Calculated properties

At the r²SCAN+rVV10 level, a 3-atom Sb cluster on bare monoclinic HfO2(-111) (lowest form found, unreacted with the surface) (remark: this method missed its lab check) shows an Eb = [n E_adatom/slab − E_cluster/slab − (n − 1) E_slab]/n of 1.21 eV, an adatom detachment energy (one atom, final state an isolated adatom) of 1.78 eV and a mean adsorption energy per atom relative to free atoms (positive = exothermic) of 2.43 eV.